K2CrO4 (space group Pnma), (100) surface, ending in KO over K, from the bulk band edges / DFT-r2SCAN / E$_{vac}$ − E$_{VBM}$ 5.92 eV
silver aluminum oxide (space group Pna2$_1$), (010) slab, O termination above AgAl, from the bulk band edges / DFT-HSE06 / E$_{vac}$ − E$_{VBM}$ 7.21 eV
β-Li2TiO3 (space group C2/c), (101) surface, ending in Li2TiO3 over Li2TiO3, from the bulk band edges / DFT-r2SCAN / E$_{vac}$ − E$_{VBM}$ 6.36 eV
SrVO3 (space group P21/m), (010) surface, ending in SrVO3 over SrVO3, from the bulk band edges / r2SCAN+U / E$_{vac}$ − E$_{VBM}$ 3.70 eV
Br13 Cu4 Rb3 Tm2 (space group Pn-3), (100) slab, Rb$_3$Br$_4$ (out of Rb$_3$Br$_5$) termination above 2 Cu, from the bulk band edges / r2SCAN+rVV10 (remark: 4f levels left out) / E$_{vac}$ − E$_{VBM}$ 4.63 eV
C$_4$H$_3$KN$_2$O$_4$ (space group C2/c), (100) slab, OH termination above O, from the bulk band edges / r2SCAN+rVV10 / E$_{vac}$ − E$_{VBM}$ 6.27 eV
Bi2OS2 (space group Cmc21), (150) surface, ending in half a plane of O2S2 over Bi, from the bulk band edges / DFT-r2SCAN / E$_{vac}$ − E$_{VBM}$ 5.29 eV
tetragonal magnesium cobalt hydride, (201) slab, 2 H (out of CoH$_4$) termination above half a plane of Mg, CoH$_2$ (out of CoH$_4$) and Mg$_2$H$_2$, from the bulk band edges / DFT-HSE06 / E$_{vac}$ − E$_{VBM}$ 3.94 eV